Simulation summary

Crystal, Space group, Case, Method, Remark, Result
Mo4AlGeC2, "Amm2, no. 38", -, r²SCAN, -, computed E_gap 0.00 eV
AgIn, P21/m, -, HSE06, -, computed E_gap 0.00 eV
Ba4LaO5(100) surface, "I4, no. 79", 17.1 Å slab, PBEsol, -, surface energy 0.58 J/m2
CoAsTe(001) surface, "P213, no. 198", 14.8 Å slab, LDA, doubtful: the gap is so narrow that the bands may be crossed or inverted, "computed direct gap Eg,dir 0.195 eV"
SrCa3S2Cl4, "Pm, no. 6", -, PET-OMat-S+D3(BJ) (machine-learned potential), -, atomic volume 26.2 Å^3/atom
Sn2Ge2Si3, P1, "As substituting for Si (site 5 of 6), 1 in 12", r²SCAN, doubtful, substitution energy 0.29 eV
trinickel boride (Ni3B), "I-4, no. 82", -, HSE06, -, electronic DOS in a window of about ±0.4 eV centered on the Fermi energy 0.458 states/eV per atom
Hf3Ti2S4Se6, -, "point defect v_Ti⁰ (next to 4 S and 2 Se) in a sheet, 30-atom supercell, referenced to the pure elements", rev-vdW-DF2, doubtful: it includes the strain energy of another functional's geometry, formation energy 5.49 eV
Sc4Pt3Ga(11-20) surface, "R-3m, no. 166", 9.3 Å slab, PBEsol, -, electronic DOS in a window of about ±0.2 eV centered on the Fermi energy 0.716 states/eV per atom
BaGa4O7, "P63/m, no. 176", -, HISS, -, C33 299.5 GPa; C44 69.69 GPa; ν_VRH 0.297; polycrystalline longitudinal sound velocity 6.742 km s⁻¹; polycrystalline shear wave velocity 3.626 km s⁻¹; Debye characteristic temperature from elastic data 518.5 K
CuAgZnSiS2Te2, C2, -, HSE06, -, mixing energy relative to Cu2ZnSiS2Te2 and Ag2ZnSiS2Te2 in the Fmm2 structure 5.406 meV atom⁻¹
MgCdZnSe3, "P3m1, no. 156", "point defect P_Se (next to 1 Cd and 3 Mg), 1 in every 12 substituted", r2SCAN+D3(BJ), "doubtful: the moment doesn't fit the electron count, so bands are partly filled on this k-mesh", net spin magnetization integrated over the cell 0.776 Bohr magnetons; largest atomic spin magnetic moment 0.281 Bohr magnetons
TiCoCuAl, "F-43m, no. 216", "point defect Ni_Cu, 1 in every 8 substituted", HSE06, -, substitution energy -1.01 eV
GeSi3, Pmmn, "(001) surface, 21.9 Å film, hydrogen-capped", EV93, -, valence band maximum below the vacuum level 4.53 eV
Ba2CuO2F2, I4/mmm, "neutral Ba vacancy, 35-atom cell, from the pure elements", r²SCAN, -, formation energy 6.61 eV
AgInHfS3, "Cmcm, no. 63", -, rMS-RPBEl, doubtful, directional harmonic mean hole mass ⟨1/mh*⟩⁻¹ 0.417 m0
PdNiSb4, "P21/c, no. 14", -, r2SCAN+rVV10, -, electronic DOS in a window of about ±0.4 eV centered on the Fermi energy 0.355 states/eV per atom
LaYP2, R-3m, -, WC, -, electronic DOS in a window of about ±0.4 eV centered on the Fermi energy 0.155 states/eV per atom
Y3LuSi4, "Cm, no. 8", -, PET-OMat-S (machine-learned potential), -, G_Hill 62.36 GPa; Young's modulus (Voigt–Reuss–Hill average) 151.5 GPa; highest Γ-point phonon frequency of the simulation cell 366.4 1/cm; ν_VRH 0.215; polycrystalline longitudinal sound velocity 5.646 km s⁻¹; polycrystalline shear wave velocity 3.403 km s⁻¹
Zr5Rh4Cu(110) surface, "P4/mmm, no. 123", 9.3 Å slab, r2SCAN+SOC, doubtful: it includes the strain energy of another functional's geometry, surface energy 1.54 J/m2
calcium pyrovanadate (Ca2V2O7), "C2/m, no. 12", "(110) surface plane, 16.7 Å slab", PBEsol+U, doubtful: it includes the strain energy of another functional's geometry, surface energy 0.54 J/m2
NbCu2(11-20) surface, "P6/mmm, no. 191", 6.4 Å slab, r²SCAN, -, surface energy 2.35 J/m2
PdTe5(100) surface, "P2/m, no. 10", 5.1 Å slab, r²SCAN, -, surface energy 0.31 J/m2
LaPd4B, "P6/mmm, no. 191", "point defect v_Pd⁰ (6-fold site), supercell of 36 atoms", PBEsol, -, electronic DOS in a window of about ±0.4 eV centered on the Fermi energy 0.385 states/eV per atom
W5Ag3, "Immm, no. 71", -, PBEsol, -, heat of formation 0.60 eV per atom
SrAlSi2, "P-3m1, no. 164", "point defect Sn_Al, 25% Sn substitution", MN15-L, -, electronic DOS in a window of about ±0.4 eV centered on the Fermi energy 0.249 states/eV per atom
Sr2SnO4, P42/ncm, "S substituting for O (site 2 of 3), 1 in 16", HSE06, doubtful: it includes the strain energy of another functional's geometry, substitution energy 3.67 eV
IrIn2O6(001) surface, "P42/mnm, no. 136", 4.9 Å slab, HSE06, -, largest atomic spin magnetic moment 1.339 Bohr magnetons
In3GaSe3S, -, "point defect S_In⁰ (next to 1 Ga and 3 Se) in a sheet, supercell of 32 atoms", PBEsol, doubtful, valence band maximum below the vacuum level 5.85 eV
Hf2ZrSiC4, P3m1, -, PET-OMat-S (machine-learned potential), -, heat of formation -0.21 eV per atom
Ba2PtPd, P21/m, "(010) surface, 9.2 Å film", LAK, -, computed E_gap 0.00 eV
Zr2Co6B, "Fm-3m, no. 225", "point defect v_Zr⁰, 36-atom supercell, referenced to the pure elements", r²SCAN, -, formation energy 4.63 eV